Simulation summary

Crystal & Space group & Functional & Density of states at the Fermi level with spin-orbit coupling [per eV per atom] & Cohesive energy including spin-orbit coupling [eV atom⁻¹] \\
\hline
Ir$_{2}$NbHf & P4/mmm & DFT-r2SCAN & 0.73 & 7.02 \\